Calculated properties

Ti3Pd4Sn [Pmma, no. 51]; r2SCAN; electron occupation of the 5p subshell per tin atom: 3.1; EF-referenced center of mass of the occupied Sn 5p partial DOS: -3.85 eV
TiCrFe [Amm2, no. 38]; r2SCAN; worst-axis ρ0λ: 22.2 ×10⁻¹⁶ Ω m²; spin polarisation of the current: -11 %